First-principles data

Compound, Symmetry, Case, Method, Remark, Result
BaCu2GeS4, P3121, "neutral interstitial H, periodic cell with 24 atoms", PBEsol, doubtful, net spin moment of the cell 0.417 μB; largest spin moment on one atom 0.074 μB
M-type LuTaO4, -, "Fe incorporated on the Ta sublattice, sublattice concentration 1/4", BEEF-vdW, -, net spin moment of the cell 3 μB; largest spin moment on one atom 2.201 μB
Ca3V2O8, C2/m, "Ti substituting for V, 1 in 8", r²SCAN, -, net spin moment of the cell 1 μB; largest spin moment on one atom 0.658 μB
Mg2SnZnO4, Pmm2, "Cu substituting for Zn, 1 in 4", LDA, doubtful, net spin moment of the cell 0.437 μB; largest spin moment on one atom 0.196 μB
MgCd2Zn3O6, Pm, "neutral vacant Cd site (site 2 of 2), periodic cell with 24 atoms", PBEsol, -, net spin moment of the cell 1.967 μB; largest spin moment on one atom 0.416 μB
delafossite CuAlO2, R-3m, "Fe incorporated on the Cu sublattice, x_Fe = 25%", MN12-SX, -, net spin moment of the cell 3 μB; largest spin moment on one atom 2.921 μB
Y2Sc4InN7, R-3m, "Cd incorporated on the Sc sublattice (site 2 of 2), sublattice concentration 1/12", TM, doubtful, net spin moment of the cell 0.363 μB; largest spin moment on one atom 0.026 μB
Cs2KMoF6, Fm-3m, "Ra substituting for Cs, 1 in 6", HSE06, -, net spin moment of the cell 8 μB; largest spin moment on one atom 1.982 μB
wurtzite BeO, P63mc, "P substituting for O, 1 in 36", TASK, -, net spin moment of the cell 1.005 μB; largest spin moment on one atom 0.360 μB
Cd5S3Te2, Cm, "As substituting for S (site 2 of 3), 1 in 9", r2SCAN+D4, "doubtful: the moment doesn't fit the electron count, so bands are partly filled on this k-mesh", net spin moment of the cell 0.555 μB; largest spin moment on one atom 0.146 μB
zircon-type YVO4, -, "Dy incorporated on the Y sublattice, sublattice concentration 1/6", PBEsol+SOC, -, "net spin moment of the cell 4.913 μB; largest spin moment on one atom 4.772 μB; largest orbital moment on one atom, in size 2.718 μB"
Ga6PAs2Sb3, Cm, "neutral vacant Ga site (next to 2 As and 2 Sb), periodic cell with 36 atoms", LDA, doubtful, net spin moment of the cell 0.000 μB; largest spin moment on one atom 0.000 μB
SiS2, P21/c, "In incorporated on the Si sublattice, x_In = 12.5%", LDA, -, net spin moment of the cell 0.995 μB; largest spin moment on one atom 0.330 μB
Cu2ZnSnO4, Pmm2, "In incorporated on the Cu sublattice (site 1 of 2), sublattice concentration 1/8", rVV10, -, net spin moment of the cell 0.022 μB; largest spin moment on one atom 0.506 μB
LuWO4Cl, P-1, "neutral vacant Lu site, periodic cell with 42 atoms", r²SCAN, -, net spin moment of the cell 1.001 μB; largest spin moment on one atom 0.423 μB
Cs3SnPSe7, P-1, "neutral vacant Cs site (9-fold site), periodic cell with 24 atoms", SCAN+rVV10, -, net spin moment of the cell 1 μB; largest spin moment on one atom 0.306 μB